Simulation summary

β-ZrF4 (100) surface, reaction Zr(acac)3* + F* + Hacac(g) → Zr(acac)4* + HF(g) at a top Zr atom (originally bonded to 6 F), 1.54 nm² cell | HSE06-D3(BJ)//r²SCAN+rVV10 (remark: not checked against measurements; a state may be metastable; crowded by its periodic images) | energy of reaction for ligand uptake: 0.85 eV
a-InGaZnO (In:Ga:Zn = 2:1:2), O atom (bonded to 2 In and 2 Zn; 3.41 Å from the defect) at interstitial H (charge -1; as H on metal; nearest metals Zn at 1.5 Å, Zn at 1.9 Å, Zn at 2.3 Å, In at 2.7 Å and Zn at 3.3 Å) | DFT-r2SCAN (remark: such values missed their lab check; a learned potential made the glass; usually not the lowest form at this charge; includes a lasting rearrangement of the glass) | ¹⁷O NMR quadrupolar coupling parameter C_Q: -1.53 MHz | EFG tensor asymmetry: 0.42